We ran MS0 on Sc$_{2}$Zr$_{2}$Fe$_{2}$Si$_{3}$Ge (space group Cm, monoclinic) (remark: doubtful: it includes the strain energy of another functional's geometry) and found that its enthalpy of mixing ΔH$_{mix}$ from the C2/m end members ScZrFeGe$_{2}$ and ScZrFeSi$_{2}$ is 13.70 meV atom⁻¹.